When gaseous Ni(dmamp) (name: (1-dimethylamino-2-methyl-2-propoxo)nickel) is calculated with B2GP-PLYP-D3(BJ)//ωB97X-D3(BJ) (remark: not checked against measurements; a ground state's spin is unsure; an electronic state is unsure; spin-contaminated), the anion vertical detachment energy is 0.63 eV.
When gaseous CH2=CHCN (name: acrylonitrile) is calculated with PBE0-D3(BJ)//ωB97X-D3(BJ) (remark: not checked against measurements; more diffuse functions might bind the anion more; the ion is at best metastable), the anion vertical detachment energy is 0.24 eV.
We ran ωB97M-V//ωB97X-D3(BJ) on gaseous SiHMe2Cl (name: chlorodimethylsilane) (remark: not checked against measurements; the ion is at best metastable) and found that its anion vertical detachment energy is 1.73 eV.
We ran CCSD(T)//ωB97X-D3(BJ) on gaseous RhI3 (name: rhodium triiodide) (remark: not checked against measurements; a ground state's spin is unsure; not a one-electron transition, so may not be a spectrum's first strong band; probably a little low, as the bonds to iodine come out too short) and found that its anion vertical detachment energy is 4.14 eV.
When gaseous MoHF5 (name: pentafluorohydridomolybdenum) is calculated with CCSD(T)//ωB97X-D3(BJ) (remark: not checked against measurements; a large triples correction), the anion vertical detachment energy is 4.35 eV.
When gaseous FeOCl2 (name: dichlorooxoiron) is calculated with B2GP-PLYP-D3(BJ)//ωB97X-D3(BJ) (remark: not checked against measurements), the anion vertical detachment energy is 4.66 eV.
We ran ωB97M-V//ωB97X-D3(BJ) on gaseous RuCl2(OH) (name: dichloro(hydroxo)ruthenium) (remark: not checked against measurements) and found that its anion vertical detachment energy is 3.77 eV.
When gaseous C3F6 (name: hexafluoropropene) is calculated with B2GP-PLYP-D3(BJ)//ωB97X-D3(BJ) (remark: not checked against measurements), the anion vertical detachment energy is 2.00 eV.
We ran r2SCAN-D4//ωB97X-D3(BJ) on gaseous Hf(MeCp)2 (name: bis(methylcyclopentadienyl)hafnium) (remark: not checked against measurements; more diffuse functions might bind the anion more) and found that its anion vertical detachment energy is 0.32 eV.
We ran ωB97M-V//ωB97X-D3(BJ) on gaseous GeMe3Br (name: bromotrimethylgermane) (remark: not checked against measurements; the ion is at best metastable) and found that its anion vertical detachment energy (the anion is in loosely held pieces) is 3.45 eV.
When gaseous SiF4(NHMe2) (name: (dimethylamine)tetrafluorosilicon) is calculated with PBE0-D3(BJ)//ωB97X-D3(BJ) (remark: not checked against measurements; the ion is at best metastable), the anion vertical detachment energy (the anion is in loosely held pieces) is 2.73 eV.
We ran r2SCAN-D4//ωB97X-D3(BJ) on gaseous SiH2F2 (name: difluorosilane) (remark: not checked against measurements; the ion is at best metastable) and found that its anion vertical detachment energy is 1.65 eV.
We ran r2SCAN-D4//ωB97X-D3(BJ) on gaseous c-C4F8 (name: octafluorocyclobutane) (remark: not checked against measurements) and found that its anion vertical detachment energy is 2.01 eV.
When gaseous CF3I (name: trifluoroiodomethane) is calculated with CCSD(T)//ωB97X-D3(BJ) (remark: not checked against measurements; spin-contaminated), the anion vertical detachment energy is 2.64 eV.
We ran r2SCAN-D4//ωB97X-D3(BJ) on gaseous TaI (name: tantalum monoiodide) (remark: not checked against measurements; includes a large, rough spin-orbit shift; probably a little low, as the bonds to iodine come out too short) and found that its anion vertical detachment energy is 1.59 eV.
When gaseous RhCl2(OH) (name: dichloro(hydroxo)rhodium) is calculated with r2SCAN-D4//ωB97X-D3(BJ) (remark: not checked against measurements), the anion vertical detachment energy is 3.44 eV.
We ran ωB97M-V//ωB97X-D3(BJ) on gaseous SiF4 (name: silicon tetrafluoride) (remark: not checked against measurements; the ion is at best metastable) and found that its anion vertical detachment energy is 2.18 eV.
When gaseous TiI2 (name: titanium diiodide) is calculated with r2SCAN-D4//ωB97X-D3(BJ) (remark: not checked against measurements; a ground state's spin is unsure; probably a little low, as the bonds to iodine come out too short), the anion vertical detachment energy is 1.88 eV.
We ran CCSD(T)//ωB97X-D3(BJ) on gaseous RhCl(CO) (name: carbonylchlororhodium) (remark: not checked against measurements) and found that its anion vertical detachment energy is 3.07 eV.
We ran r2SCAN-D4//ωB97X-D3(BJ) on gaseous BCl2(NMe2) (name: dichloro(dimethylamino)borane) (remark: not checked against measurements; the ion is at best metastable) and found that its anion vertical detachment energy is 0.80 eV.
When gaseous AlF3(OMe2) (name: (dimethyl ether)trifluoroaluminium) is calculated with r2SCAN-D4//ωB97X-D3(BJ) (remark: not checked against measurements; the ion is at best metastable), the anion vertical detachment energy (the anion is in loosely held pieces) is 2.49 eV.
We ran ωB97M-V//ωB97X-D3(BJ) on gaseous GaH3(NHMe2) (name: (dimethylamine)trihydridogallium) (remark: not checked against measurements; the ion is at best metastable) and found that its anion vertical detachment energy (the anion is in loosely held pieces) is 1.13 eV.
When gaseous Zr(NMe2)2 (name: bis(dimethylamido)zirconium) is calculated with B2GP-PLYP-D3(BJ)//ωB97X-D3(BJ) (remark: not checked against measurements; spin-contaminated), the anion vertical detachment energy is 0.43 eV.
We ran B2GP-PLYP-D3(BJ)//ωB97X-D3(BJ) on gaseous Y(EtCp) (name: (ethylcyclopentadienyl)yttrium) (remark: not checked against measurements; spin-contaminated) and found that its anion vertical detachment energy is 0.26 eV.